compound	symmetry	theory	net spin moment [μB per atom]
ordered IrTe₀.₅S₁.₅	Pnma, orthorhombic	r²SCAN+rVV10	0.00